First-principles data

trigonal NaLiRuCl6 in P-31c; r²SCAN shifted to the HSE06 gap; RI (long-wavelength limit) 2.04; ε∞ 4.15; index of refraction n for 589 nm light 1.90; double refraction at long wavelengths 0.075; birefringence at 589 nm 0.496; direct absorption edge (α = 1 μm⁻¹) 1.79 eV
orthorhombic Ba2PdH6 in Cmce; r²SCAN shifted to the HSE06 gap; RI (long-wavelength limit) 2.33; ε∞ 5.43; index of refraction n for 589 nm light 2.69; double refraction at long wavelengths 0.276; birefringence at 589 nm 0.628; direct absorption edge (α = 1 μm⁻¹) 2.56 eV
monoclinic Ca2Mn2Si4O11(OH)4·2H2O in C2; r²SCAN+U shifted to the HSE06 gap; RI (long-wavelength limit) 1.66; ε∞ 2.75; index of refraction n for 589 nm light 1.68; double refraction at long wavelengths 0.060; birefringence at 589 nm 0.065; νd 39; vs experiment: Ca2Mn2(Si4O11(OH)2)(OH)2(H2O)2 (ruizite): refractive index 1.663 (at 589 nm, least principal value)
Cu2HfTe2Se in C2/m; r²SCAN shifted to the HSE06 gap; RI (long-wavelength limit) 3.50; ε∞ 12.3; index of refraction n for 589 nm light 3.94; double refraction at long wavelengths 0.120; birefringence at 589 nm 0.502; direct absorption edge (α = 1 μm⁻¹) 0.89 eV
LiAsSeS in Pm; r²SCAN shifted to the HSE06 gap; RI (long-wavelength limit) 4.16; ε∞ 17.3; index of refraction n for 589 nm light 3.48; double refraction at long wavelengths 2.450; birefringence at 589 nm 0.755; direct absorption edge (α = 1 μm⁻¹) 0.56 eV
C7H7N2NdO8 in P-1; r²SCAN+rVV10 shifted to the HSE06 gap; RI (long-wavelength limit) 1.71; ε∞ 2.93; index of refraction n for 589 nm light 1.74; double refraction at long wavelengths 0.275; birefringence at 589 nm 0.300; νd 33
trigonal ordered Cs0.5Na0.5BCl4 in P-3; r²SCAN+rVV10 shifted to the HSE06 gap; RI (long-wavelength limit) 1.68; ε∞ 2.84; index of refraction n for 589 nm light 1.70; double refraction at long wavelengths 0.007; birefringence at 589 nm 0.008; νd 54
huntite-type DyAl3(BO3)4; r²SCAN shifted to the HSE06 gap; RI (long-wavelength limit) 1.72; ε∞ 2.95; index of refraction n for 589 nm light 1.73; double refraction at long wavelengths 0.059; birefringence at 589 nm 0.061; νd 79
trigonal Rb2LiGaCl6 in P-3m1; r²SCAN+rVV10 shifted to the HSE06 gap; RI (long-wavelength limit) 1.72; ε∞ 2.95; index of refraction n for 589 nm light 1.74; double refraction at long wavelengths 0.000; birefringence at 589 nm 0.001; νd 44
trigonal RbNaRhCl6 in P312; r²SCAN+rVV10 shifted to the HSE06 gap; RI (long-wavelength limit) 1.97; ε∞ 3.87; index of refraction n for 589 nm light 1.98; double refraction at long wavelengths 0.143; birefringence at 589 nm 0.338; direct absorption edge (α = 1 μm⁻¹) 1.54 eV
triclinic C36H30Ge2O2 in P-1; r²SCAN+rVV10 shifted to the HSE06 gap; RI (long-wavelength limit) 1.73; ε∞ 3.00; index of refraction n for 589 nm light 1.77; double refraction at long wavelengths 0.106; birefringence at 589 nm 0.116; νd 29
monoclinic Ba4As2O in P21/m; r²SCAN+rVV10 shifted to the HSE06 gap; RI (long-wavelength limit) 2.79; ε∞ 7.77; index of refraction n for 589 nm light 3.56; double refraction at long wavelengths 0.146; birefringence at 589 nm 0.719; direct absorption edge (α = 1 μm⁻¹) 1.42 eV
rhombohedral SnSbSe in R-3m; r²SCAN+rVV10 shifted to the HSE06 gap; RI (long-wavelength limit) 5.25; ε∞ 27.6; index of refraction n for 589 nm light 4.68; double refraction at long wavelengths 0.809; birefringence at 589 nm 0.925; direct absorption edge (α = 1 μm⁻¹) 0.43 eV
NaHIBr in Cm; r²SCAN+rVV10 shifted to the HSE06 gap; RI (long-wavelength limit) 1.87; ε∞ 3.50; index of refraction n for 589 nm light 1.93; double refraction at long wavelengths 0.478; birefringence at 589 nm 0.551; νd 21
monoclinic CsTaI6 in C2/c; r²SCAN shifted to the HSE06 gap+SOC; RI (long-wavelength limit) 2.60; ε∞ 6.78; index of refraction n for 589 nm light 2.99; double refraction at long wavelengths 0.129; birefringence at 589 nm 0.177; direct absorption edge (α = 1 μm⁻¹) 1.41 eV
monoclinic C2H5NaO6P2Zn in P21/c; r²SCAN+rVV10 shifted to the HSE06 gap; RI (long-wavelength limit) 1.59; ε∞ 2.54; index of refraction n for 589 nm light 1.61; double refraction at long wavelengths 0.027; birefringence at 589 nm 0.028; νd 69